Calculated properties

We ran r2SCAN+rVV10 on Cr2Se2ICl [Pmm2] and found that its magnetisation μ0M is 0.48 T.

We ran DFT-r2SCAN on intermetallic Nb6Mo5Rh [#71] and found that its interband ε2 at 3 eV is 22 and its interband ε2 at 5 eV is 19.

We ran r2SCAN+U on strontium niobium vanadium oxide (SrNbV2O8) [#164] and found that its Sr 4d PDOS at EF (states/eV/Sr atom) is 0.011, its Nb 4d PDOS at EF (states/eV/Nb atom) is 0.56, its V 3d PDOS at EF (states/eV/V atom) is 0.45 and its O 2p PDOS at EF (states/eV/O atom) is 0.039.

When intermetallic Sc2InAl2 [#127] is calculated with DFT-r2SCAN, the L* (CIELAB colour) is 78, the CIELAB a* (+ red, − green) is 2, the b* value is -2 and the C*ab is 3.

We ran DFT-r2SCAN on MnRhPdAl [I-4m2] (remark: metallic, and in good metals electrons carry most of the heat) and found that its ratio of bulk modulus to shear modulus is 2.34, its speed of sound (longitudinal) is 5.69 km s⁻¹, its vt is 2.97 km s⁻¹, its Debye-averaged speed of sound is 3.32 km s⁻¹, its Debye temperature is 410 K and its minimal lattice thermal conductivity (k_min) is 1.1 W/m·K.

When Ra2MnWO6 [Fm-3m] is calculated with r2SCAN+U, the n(Mn 3d) per atom summed over filled states is 5.2, the occupied Mn 3d band center relative to the valence band maximum is -2.08 eV, the n(W 5d) per atom summed over filled states is 3.0, the occupied W 5d band center relative to the valence band maximum is -4.44 eV, the n(O 2p) per atom summed over filled states is 5.1 and the occupied O 2p band center relative to the valence band maximum is -2.59 eV.

We ran DFT-r2SCAN on intermetallic YMgAl3 [#63] and found that its mean Bader effective charge QB of Y is 1.41 e, its mean Bader effective charge QB of Mg is 1.49 e and its mean Bader effective charge QB of Al is -0.96 e.

We ran DFT-r2SCAN on Ba2Pd3InSn4 [P-4m2] and found that its Ba 5d PDOS at EF (states/eV/Ba atom) is 0.42, its Pd 4d PDOS at EF (states/eV/Pd atom) is 0.24, its In 5s PDOS at EF (states/eV/In atom) is 0.043, its In 5p PDOS at EF (states/eV/In atom) is 0.19, its Sn 5s PDOS at EF (states/eV/Sn atom) is 0.056 and its Sn 5p PDOS at EF (states/eV/Sn atom) is 0.48.

When intermetallic TaNb2W3Mo6 [#71] is calculated with DFT-r2SCAN, the bare Drude plasma energy is 7.23 eV, the minimum Drude plasma frequency over polarization directions is 7.14 eV, the position of the lowest plasmon resonance is 11.39 eV, the LSPR quality factor −ε′/ε″ (λ = 633 nm) is 0.14, the percentage of solar radiation absorbed by an opaque slab is 35 % and the visible light transmission (VLT) through a 10 nm film is 20 %.

When La4Sb2N2S [#12] is calculated with r2SCAN+rVV10, the elastic constant C11 is 63.8 GPa, the elastic constant C12 is 34.4 GPa, the elastic constant C13 is 12.8 GPa, the elastic constant C22 is 104 GPa, the elastic constant C23 is 52.4 GPa and the elastic constant C33 is 82.8 GPa.

When intermetallic Nb12WSn3 [#47] is calculated with DFT-r2SCAN, the closest Nb–Nb contact distance is 2.48 Å, the closest Nb–W contact distance is 2.87 Å and the closest Nb–Sn contact distance is 2.94 Å.

When intermetallic Sc3Co [#19] is calculated with DFT-r2SCAN, the mean Bader effective charge QB of Sc is 1.00 e and the mean Bader effective charge QB of Co is -2.99 e.

When yttrium rhodium platinum boride (YRh2PtB) [#123] is calculated with DFT-r2SCAN, the real part of the dielectric function at 633 nm is 7.4 and the imaginary permittivity ε″ at 633 nm is 30.

We ran r2SCAN+U shifted to the HSE06 gap on NaMn(SO4)2 [#2] and found that its n (λ = 589 nm, E at 39° to c) is 1.65, its refractive index at 589 nm in a direction 30° from the a axis is 1.83 and its n (λ = 589 nm, E at 51° to c) is 1.87.

We ran DFT-r2SCAN on intermetallic ScTi4Rh5 [#123] and found that its bare Drude plasma energy is 4.12 eV, its minimum Drude plasma frequency over polarization directions is 3.57 eV, its position of the lowest plasmon resonance is 10.91 eV, its percentage of solar radiation absorbed by an opaque slab is 44 %, its visible light transmission (VLT) through a 10 nm film is 30 % and its hyperbolic bandwidth is 0.00 eV.

We ran DFT-r2SCAN on Hf3Zr7 [Immm] and found that its interband ε2 at 0.5 eV is 85, its interband ε2 at 0.75 eV is 56, its interband ε2 at 1 eV is 34, its interband ε2 at 1.25 eV is 33, its interband ε2 at 1.5 eV is 27 and its interband ε2 at 2 eV is 23.